Simulation summary

With SevenNet-0 (machine-learned potential), we obtain for KLiTe (P-6m2) a shear modulus (Hill average) of 11.33 GPa, a Young's modulus (Hill average) of 28.67 GPa, an elastic constant C11 of 41.34 GPa, an elastic constant C12 of 14.23 GPa, an elastic constant C13 of 8.05 GPa and an elastic constant C33 of 40.47 GPa.
With DFT-r2SCAN, we obtain for WAlO4 (C2/m) (+0.5% biaxial strain in the (010) plane) a theoretical smallest direct gap of 1.433 eV.
Calculations on Sc2SnAs (R-3m) with SevenNet-0 (machine-learned potential) yield an elastic constant C44 of 20.79 GPa, a Poisson's ratio (Hill average) of 0.398, a longitudinal speed of sound in a polycrystal of 4.375 km/s, a transverse speed of sound in a polycrystal of 1.798 km/s and an elastic Debye temperature of 213.3 K.
Calculations on LaCr2Si2C (P4/mmm) with DFT-PBEsol yield a density of states within about 0.4 eV of the Fermi level of 0.741 states/eV per atom.